First-principles data

We ran optB88-vdW//rev-vdW-DF2 on CH2 adsorbed on Ir(111) precovered with 1.9 (EtCp) per nm² (1.61 nm² cell) (remark: the same calculation in rev-vdW-DF2 missed its lab check on clean surfaces; an adsorbed state may be short-lived; the clean surface's cell may differ in width) and found that its adsorption energy penalty vs. the clean surface (positive = weaker binding) is 0.06 eV. We ran transition-state theory on r2SCAN+rVV10 with PBEsol's prefactor on the isolated Co adatom on Pt(111) at an A step (square microfacet) (remark: this method missed its lab check on barriers; the slab's magnetism may be an artefact) and found that its downhill hop rate across the step edge, per path, 25 °C is 200000 s⁻¹, its downhill hop rate across the step edge, per path, 100 °C is 5.7e+06 s⁻¹, its downhill hop rate across the step edge, per path, 250 °C is 2.5e+08 s⁻¹ and its downhill hop rate across the step edge, per path, 400 °C is 2e+09 s⁻¹. We ran r2SCAN+rVV10 on rev-vdW-DF2 geometries on an ordered monolayer of the carboxylic acid C13H23F3O2 (R-COOH → RCOO* + ½ H2, R = 12,12,12-trifluorododecyl) on (111) face of bare gold (4.58 molecules per nm², 1 per cell) (remark: this kind of calculation missed its lab check; such changes were mostly too negative; without the herringbone reconstruction) and found that its work function change upon coating is 0.77 eV. When the reaction Cu(CF3C(O)CC(CF3)O)(hfac)* → Cu(hfac)* + CF3C(O)CC(CF3)O* on Al/Cu-terminated η2-CuAl(001) (axes b < c < a) (hfac: hexafluoroacetylacetonate) is calculated with harmonic transition-state theory on RPBE//rev-vdW-DF2 (remark: only an estimate, as no saddle converged), the base-10 logarithm of the forward reaction rate constant in s⁻¹ at 200 °C is 4.2, the base-10 logarithm of the forward reaction rate constant in s⁻¹ at 300 °C is 5.7, the base-10 logarithm of the forward reaction rate constant in s⁻¹ at 400 °C is 6.7 and the log10 of the reverse rate constant in s⁻¹ at 300 °C, per site at unit coverages is -0.7. We ran DD-PBE0 on HSE06 geometries on a Ta dopant on a Ga site in GaAs (gallium monoarsenide) (charge +1, spin 1/2, about D2d symmetry, nucleus: Ga with 4 As at 2.44 to 2.48 Å, 4.05 Å from the atom with the most spin, mean of 8 alike) (remark: the isotropic part lacks core polarization) and found that its A_iso(⁶⁹Ga) is 114 MHz and its anisotropic part (A∥ − a_iso)/2 of the ⁶⁹Ga hyperfine interaction is 4.13 MHz. When a Ga atom (neighbours O at 1.83, 1.83, 1.83 and 1.89 Å; nearest metal Zn at 2.73 Å; 3.57 Å from the defect) at interstitial H (charge +1; as a hydroxyl; nearest metals Ga at 2.2 Å, Ga at 2.4 Å, Ga at 2.6 Å, Ga at 3.1 Å and Zn at 3.3 Å) in amorphous Ga-Zn oxide (Ga:Zn = 2:1) is calculated with HSE06 on r2SCAN geometries (remark: such values missed their lab check; a learned potential made the glass), the ⁷¹Ga quadrupole coupling constant (C_Q) is 22.1 MHz and the η (EFG) is 0.58. When HfO2 with the monoclinic P21/c structure and dual cation substitution by Al (12.5%) and Mo (6.25%) (stress-free, one quasi-random Hf26Al4Mo2O64 cell) is calculated with HSE06 on r2SCAN+rVV10 geometries (remark: not checked against measurements), the calculated Eg (counting any defect levels) is 3.13 eV. We ran RPBE ΔSCF on r2SCAN+rVV10 geometries on a Ti atom (bonded to 4 N, and to 2 O of the surface) of intact adsorbed Ti(NMe2)4 on Mo(110)-(2×1)-O (θ = 1/2, 3-fold hollow sites) (coverage 0.89 per nm²) (remark: its lab check passed, but had no case like this; its calibration, in a metal, may not carry over; at best metastable, as a reacted form is lower; less sure for a transition metal in a compound) and found that its BE(Ti 2p3/2) relative to the Fermi edge with single-line experimental calibration is 455.43 eV.